GaGeBi₂ [#225]; RPA@r²SCAN; heat of formation 0.27 eV atom⁻¹
FePdP [#129]; rVV10; heat of formation -0.42 eV atom⁻¹
La4Y2Ge3Se3 [C2/m]; r²SCAN; heat of formation -1.65 eV atom⁻¹
ZrTa₃Ga₂ [#42]; OFR2 (remark: doubtful: it includes the strain energy of another functional's geometry); heat of formation -0.32 eV atom⁻¹